Simulation summary

Al0.75Sc0.25N (wurtzite), Zr content 18.8% of cation sites, compensating cation vacancies 6.25% of cation sites (stress-free, one quasi-random Al24Sc12Zr9N48 cell, single domain) was studied in r2SCAN+rVV10 (remark: not checked against measurements), where its stiffness matrix element C11 equals 266 GPa, its stiffness matrix element C12 equals 164 GPa, its stiffness matrix element C13 equals 131 GPa, its stiffness matrix element C33 equals 171 GPa and its stiffness matrix element C44 equals 115 GPa.

Within r2SCAN+rVV10, wurtzite AlN doped with 41.7% Sc on the cation sites ((0001) film at -1% biaxial strain, one quasi-random Al28Sc20N48 cell, single domain) (remark: not checked against measurements) is found to have a stiffness matrix element C11 of 304 GPa, a stiffness matrix element C12 of 156 GPa, a stiffness matrix element C13 of 140 GPa, a stiffness matrix element C33 of 197 GPa and a stiffness matrix element C44 of 94 GPa.